Simulation summary

VASP (PBEsol, Makov-Payne) gives the N–Nb pair (3-fold coordinated N) in 2-nm-thick HfO2 on top of 1.6-nm-thick SiO2 a log₁₀ of the V_th drift in mV of -0.676, a log10 of the gate leakage current density in A/cm² of -3.81 and a log10 of the random telegraph noise in µV of 1.81.